Calculated properties

According to HSE06 (relaxed in HSE06), a peroxide defect formed by hole self-trapping (charge state +2) in amorphous In-Ga-Zn-O (In:Ga:Zn = 10:1:1) (on atoms within a few angstroms of one oxygen site at the valence band top, originally bonded to zinc at 1.87 Å and indium at 2.05 and 2.32 Å) (remark: a learned potential made the glass; not checked against measurements, and a related check on crystals missed; one site in one model) has a correlation energy U of -0.53 eV. At the r2SCAN+rVV10 level, Rh6/Cu(100) (lowest in energy among the flat-lying isomers) shows a minimum Rh–Rh distance within the cluster of 2.46 Å, a d_min to surface Cu of 2.51 Å, a sum of the Bader charges of the cluster atoms of -0.95 e, a total Hirshfeld spin moment of the cluster of 3.6 μ_B and an energy to detach the cluster from the support with its shape held frozen (positive if bound) of 15.02 eV. According to scalar-relativistic r2SCAN, an isolated pair of neutral P and Y atoms (lowest electronic state found, spin-unrestricted) has a net unpaired electron count at an internuclear distance of 1.1 Å of 2, a net unpaired electron count at an internuclear distance of 1.2 Å of 2, a net unpaired electron count at an internuclear distance of 1.3 Å of 2, a net unpaired electron count at an internuclear distance of 1.4 Å of 2, a net unpaired electron count at an internuclear distance of 1.5 Å of 2 and a net unpaired electron count at an internuclear distance of 1.6 Å of 2. At the r2SCAN+rVV10 level, hexagonal moly disulfide [P6₃/mmc, #194] (2H structure, tensile strain applied along [21̄1̄0], other strain components free to relax) (remark: the structure may change to another form before the highest stress) shows an elastic strain energy per atom under a tensile strain of 15.3% of 181.2 meV per atom, an elastic strain energy per atom under a tensile strain of 15.6% of 185.7 meV per atom, an elastic strain energy per atom under a tensile strain of 15.9% of 191.3 meV per atom, an elastic strain energy per atom under a tensile strain of 16.2% of 196.9 meV per atom, an elastic strain energy per atom under a tensile strain of 16.9% of 208.2 meV per atom and an elastic strain energy per atom under a tensile strain of 17.5% of 219.4 meV per atom. At the LDA on r2SCAN+rVV10 geometries level, an orthorhombic (Pca2_1) Hf₀.₅Zr₀.₅O₂(111) ferroelectric capacitor with Ru(0001) electrodes at zero bias (6 cation planes thick, ordered alloy, hcp Ru strained to fit the film, abrupt single-domain model, polarization counted from cubic fluorite, with 1/4 O removed for each outermost cation at its top interface, polarized toward the top interface) (remark: not checked against measurements; includes any change in the interface's reconstruction) shows an uncorrected energy cost of removing oxygen from the stoichiometric interface, with O₂ at 0 K as reference of 4.23 eV per O removed. According to r2SCAN ΔSCF, Si on the Al site in aluminium arsenide (charge +1, atom: Al with 4 As at 2.45 to 2.50 Å, 4.0 Å from the defect) (remark: such values missed their lab check, which had only other elements) has a change in aluminum 2p binding energy from its perfect-crystal value of 0.35 eV, an Al 2p initial-state CLS vs. defect-free bulk of 0.36 eV and a ΔEB(Al 2p) due to final-state effects (vs. the pristine host) of -0.01 eV. According to r2SCAN+rVV10, the reaction N2H4 → NHNH2* + H* (dissociative adsorption) on Ru(0001) with a 0.25 ML p(2×2) O overlayer in hcp hollow sites (A = 1.01 nm² per surface cell) has a net charge of the reacting Ru atom from Bader analysis of the transition state of 0.19 e, a net charge of the reacting O atom from Bader analysis of the transition state of -1.06 e, a net charge of the reacting N atom from Bader analysis of the transition state of -0.76 e and a net charge of the reacting H atom from Bader analysis of the transition state of 0.57 e. At the r2SCAN+rVV10 on r2SCAN geometries level, one impact of a neutral 6.8 eV Xe atom on pristine platinum (111) surface (incident at 30° from the normal, on a line that passes 0.61 Å from Pt at the top and 0.42 Å from Pt 2.3 Å below the top, slab at 0 K, at the moment of the greatest force on the projectile) (remark: not checked against measurements; one trajectory, not a mean) shows a PE vs. resting slab + distant projectile of 4.04 eV. At the B2GP-PLYP-D3(BJ)//ωB97X-D3(BJ) level, the gas-phase ion-pair formation e⁻ + PHMe → PMe⁺ + H⁻ + e⁻ (remark: not checked against measurements) shows a thermochemical onset at 0 K of 11.43 eV. At the binary-encounter-Bethe (BEB) theory on Hartree-Fock orbitals with an ωB97M-V threshold level, gaseous ZnBr (name: zinc monobromide) (remark: not checked against measurements) shows an electron-impact ionisation rate coefficient for Maxwellian electrons at kT = 2 eV of 3.9e-16 m³/s, an electron-impact ionisation rate coefficient for Maxwellian electrons at kT = 3 eV of 2.7e-15 m³/s, an electron-impact ionisation rate coefficient for Maxwellian electrons at kT = 5 eV of 1.5e-14 m³/s and an electron-impact ionisation rate coefficient for Maxwellian electrons at kT = 10 eV of 6.4e-14 m³/s. At the rev-vdW-DF2 level, the bond scission of adsorbed CH₃CH₂CH₃ that gives CH₃CH₂CH₂* and H* on rhodium (211) (remark: this method missed its lab check) shows a transition-state energy relative to the adsorbed reactant of 0.46 eV and an apparent activation energy relative to the gas-phase reactant of -0.06 eV. At the scalar-relativistic r2SCAN level, an isolated pair of neutral P and Cr atoms (lowest electronic state found, the interaction energy over the bare nuclei's repulsion) (remark: not checked against measurements) shows a Coulomb screening function at an internuclear distance of 0.2 Å of 0.269, a Coulomb screening function at an internuclear distance of 0.25 Å of 0.216, a Coulomb screening function at an internuclear distance of 0.3 Å of 0.172, a Coulomb screening function at an internuclear distance of 0.35 Å of 0.136, a Coulomb screening function at an internuclear distance of 0.4 Å of 0.109 and a Coulomb screening function at an internuclear distance of 0.45 Å of 0.0889. At the RPBE//rev-vdW-DF2 level, the dissociation of Mo(NH)I₂* into MoI₂* and NH* on Mo/N-terminated β-Mo₂N(001) (remark: the program warned about an electronic state) shows a transition-state energy relative to the adsorbed reactant of 0.87 eV. At the r2SCAN+rVV10 level, a cluster of 3 gold atoms on a bare (101̄0)-oriented wurtzite ZnO substrate (lowest in energy among the flat-lying isomers) (remark: the flat form isn't level) shows a minimum Au–Au distance within the cluster of 2.55 Å, a d_min to surface O of 2.13 Å, a sum of the Bader charges of the cluster atoms of -0.13 e, a total Hirshfeld spin moment of the cluster of 0.6 μ_B and an energy to detach the cluster from the support with its shape held frozen (positive if bound) of 3.85 eV. At the scalar-relativistic Hartree-Fock level, a pair of neutral O and Te atoms in vacuum (state: lowest found, energy reference: free atoms) (remark: not checked against measurements) shows an interatomic potential at 1.1 Å of 42.87 eV, an interatomic potential at 1.2 Å of 24.10 eV, an interatomic potential at 1.3 Å of 12.63 eV, an interatomic potential at 1.4 Å of 5.865 eV, an interatomic potential at 1.5 Å of 2.071 eV and an interatomic potential at 1.6 Å of 0.130 eV. According to rev-vdW-DF2 with HSE06 band edges, Sn on the Y site in orthorhombic yttrium(III) fluoride (each chemical potential set to the energy per atom of the pure element) (remark: not checked against measurements) has a formation energy ΔEf with the Fermi level at the center of the bandgap of 7.74 eV and a most stable charge state with the Fermi level at midgap of -1 e. According to r2SCAN, a Ga atom (bonded to 4 O; 3.04 Å from the defect) at interstitial H (charge -1; as H on metal; nearest metals Ga at 1.7 Å, Zn at 1.7 Å, In at 3.0 Å, Ga at 3.0 Å and In at 3.2 Å) in amorphous 2:2:1 indium-gallium-zinc oxide (remark: such values missed their lab check; a learned potential made the glass; usually not the lowest form at this charge; includes a lasting rearrangement of the glass) has a ⁷¹Ga quadrupolar coupling constant C_Q of -18.2 MHz and an asymmetry ηQ of the quadrupole coupling tensor of 0.87. At the HSE06 level, Er on Si's site in Si2ON2 [Cmc21] (with the pure elements as reservoirs) (remark: the guest's 4f shell is frozen; not checked against measurements) shows a formation energy ΔEf with the Fermi level at the center of the bandgap of 1.38 eV, a most stable charge state with the Fermi level at midgap of -1 e, a ΔEf(q = +3) with the Fermi energy at the VBM of 1.85 eV, a ΔEf(q = 0) with the Fermi energy at the VBM of 3.72 eV and a ΔEf(q = -1) with the Fermi energy at the VBM of 4.68 eV. At the r2SCAN with HSE06 band edges level, Hf on Ga's site in zinc-blende GaP [F-43m] (in the growth that favours it most, with chemical potentials relative to the elements of -1.82 eV for Hf and 0 eV for Ga) (remark: not checked against measurements) shows a ΔEf(q = +1) with the Fermi energy at the VBM of 1.34 eV, a ΔEf(q = -1) with the Fermi energy at the VBM of 4.90 eV and a formation energy ΔEf with the Fermi level at the center of the bandgap of 2.47 eV. According to LAK on r2SCAN geometries, an O atom (bonded to 2 In and 1 Ga; 2.74 Å from the defect) at an O vacancy (charge +2; the missing O was bonded to 2 In and 1 Ga; nearest metals In at 2.4 Å, Ga at 2.5 Å, In at 2.6 Å, Ga at 3.2 Å and In at 3.4 Å) in amorphous InGaZnO₄ with a low mass density of 5.24 g cm⁻³ (remark: such values missed their lab check; a learned potential made the glass) has a NQCC C_Q for ¹⁷O of 4.07 MHz. At the RPBE//r2SCAN+rVV10 level, the etch step *ZrF + HF(g) → *ZrF-F + H (on 1 O) (HF splitting its H-F bond; once the site has reacted with 1 HF) on bare monoclinic ZrO2(-111) (1.33 nm² cell) (remark: not checked against measurements) shows a ΔE_ads before reaction (negative if bound) of -0.63 eV and a reaction energy relative to the separated reactants of -0.77 eV. At the rev-vdW-DF2//r2SCAN+rVV10 level, the reaction SiH3CH3(g) + H* → SiH2CH3* + H2(g) (exchange with a surface group; the two bonds swap partners) at a surface Ge atom next to Ge on H-covered Si(001)-2×1 (2.36 nm² cell) (remark: not checked against measurements) shows an activation energy from the adsorbed state of 1.81 eV, a barrier height measured from the separated reactants of 1.55 eV, an E(TS) − E(adsorbed products) of 1.98 eV and an effective barrier with desorption included (largest climb from any state to a later one along the reaction path) of 1.81 eV. According to r2SCAN on HSE06 geometries, interstitial B in monoclinic HfO2 [P21/c] (charge 0, spin 1/2, about C1 symmetry, nucleus: O with 1 B at 1.48 Å and 3 Hf at 2.10 to 2.21 Å, 1.48 Å from the atom with the most spin) (remark: this charge is never the stable one) has an e²qQ/h for ¹⁷O of -3.02 MHz and a site spin magnetisation (Voronoi-cell integration) of 0.051 electrons. According to PBEsol, Si on the Ti site in rock-salt titanium(IV) carbide (remark: not checked against measurements) has a change in defect formation energy at -1.5% volumetric strain under hydrostatic deformation of -70 meV, a change in defect formation energy at +1.5% volumetric strain under hydrostatic deformation of 66 meV, a formation energy shift under -2% in-plane biaxial strain on (001) of -182 meV, a formation energy shift under +2% in-plane biaxial strain on (001) of 95 meV, a change in defect formation energy at -1% strain under uniaxial stress along [100] of -35 meV and a change in defect formation energy at +1% strain under uniaxial stress along [100] of 23 meV. At the r2SCAN level, a-In-Ga-Zn-O (In:Ga:Zn = 1:1:2) containing an H_i defect (site average, O bonded to 1×In + 3×Zn) (remark: a learned potential made the glass; not checked against measurements) shows an E − ⟨E⟩ over O sites at q = +1 of -0.10 eV. According to HSE06 at r2SCAN's lattice, a B–C defect pair (B_Si–C_N) in beta-trisilicon tetranitride (charge +1, C1 symmetry, local vibrational mode: the 2nd highest of 3) (remark: may lie within the host's longitudinal optical band) has a harmonic wavenumber ν̃ of 1152 cm-1. According to ωB97M-V/SMD//B3LYP-D4, the third transition state in the aqueous cleavage of the Ge-O bond of Ge(OH)2F-OSiH3 (a cluster model of SiGe's oxide) by H2O2 (keeping its O-O bond) (3 further explicit waters, etchant at 1 mol/L, associative path; at this point: Ge-O breaks) has a Wiberg bond index of the Ge–O bond to the leaving group of 0.07, a partial charge on the central Ge from IAO population analysis of 1.84 e and a net atomic charge of the leaving O from IAO population analysis of -0.90 e. At the binary-encounter-Bethe (BEB) theory on Hartree-Fock orbitals with an ωB97M-V threshold level, gaseous InH3(OH2) (name: aquatrihydridoindium) (remark: not checked against measurements) shows a peak value of the total electron ionisation cross-section Q_ion of 7.82 Å² and an electron energy at which the ionization cross section peaks of 74 eV. According to LDA, wurtzite GaN alloyed with Nd at 25% of the cation sites (σ = 0, single SQS configuration, Ga₃₆Nd₁₂N₄₈) (remark: the same calculation in HSE06 missed its lab check; 4f levels left out) has a calculated Eg (counting any defect levels) of 1.59 eV. According to BEEF-vdW on rescaled rev-vdW-DF2 geometries, Ta in place of one Sc atom 4.9 Å below the Al/Sc-terminated Al3Sc(111) surface (remark: the same calculation in rev-vdW-DF2 missed its lab check on pure metals) has a formation energy of substitutional Ta on the Sc site (referenced to the elemental solids) of 0.86 eV. At the r2SCAN level, Sn on Si's site next to interstitial H in diamond cubic Si [Fd-3m] (charge +1, Cs symmetry, local vibrational mode: the 2nd highest of 2, a bend or wag of H across its bonds to Si and Sn) (remark: less sure, as it changed much in a smaller cell) shows a harmonic frequency shift on substituting ³⁰Si for ²⁸Si at a neighboring site 1.52 Å from the defect H atom of -2.5 cm-1. At the r2SCAN-D4/SMD//B3LYP-D4 level, the aqueous cleavage of the Si-N bond of Si(NHSiH3)2F-NHSiH3 (a cluster model of silicon nitride) by NH3 (3 further explicit waters, etchant at 1 mol/L, an alternative to the lowest path found, associative path) (remark: this method missed its lab check; ωB97M-V's Si-N barriers are far below those from measured etch rates) shows a maximum Gibbs energy rise from the reactants or any minimum to a later transition state at 25 °C of 78.3 kJ mol⁻¹.